B2GP-PLYP-D3(BJ)//ωB97X-D3(BJ) predicts that gaseous SeCl(OMe) (name: chloro(methoxo)selenium) (remark: not checked against measurements) has a first vertical ionization energy of 8.95 eV, an adiabatic ionization energy of 8.62 eV, an E(neutral) − E(anion) with both at the neutral equilibrium geometry of 0.08 eV, an AEA of 1.72 eV and a vertical detachment energy of the anion of 3.44 eV.